We ran mBEEF on chalcopyrite copper aluminium disulphide (I-42d, No. 122) (uniaxially strained by +3% along [001], zero transverse strain) and found that its calculated min. direct gap is 2.340 eV. In the lab, unstrained CuAlS2 (chalcopyrite, I-42d) shows a band gap of 3.5 eV (298 K).
We ran evGW0@r²SCAN on B3N2P (Imm2, No. 44) (+1.2% biaxial strain parallel to (100)) and found that its calculated min. direct gap is 1.724 eV.
We ran PBEsol on HfZr2C3 (P3m1, No. 156) (-1.6% biaxial strain parallel to (0001)) and found that its calculated min. direct gap is 0.381 eV.
When GaBP2 (R3m) is calculated with HSE06+D3(BJ), the calculated min. direct gap is 2.128 eV.
When Pt4S5Se3 (Pm) is calculated with OFR2, the calculated min. direct gap is 0.477 eV.
When Sb2SO6 (C2/c, No. 15) (-2.25% biaxial strain in (010), no Poisson relaxation) is calculated with HSE06, the calculated min. direct gap is 4.429 eV.
When Ag2SiSTe2 (Cmc21) is calculated with r²SCAN, the calculated min. direct gap is 1.165 eV.
When Cu2GeO3 (Imm2, No. 44) is calculated with HISS (remark: doubtful), the calculated min. direct gap is 2.272 eV.